Computed values

fluorinated monoclinic HfO2(001), with 7.6 bridging F per nm², recoil ejection of Hf from the surface, kick along the outward normal to the Hf atom, which has 4 Hf-O and 2 Hf-F bonds to the surface and lies 1.13 Å below the highest atom, 1.06 nm² cell at 0 K | r2SCAN molecular dynamics (remark: not checked against measurements; may be off, as the trajectory didn't conserve energy well) | outward kinetic energy left to the HfF2O once it has escaped (estimated after a recoil of 17.35 eV): 0.76 eV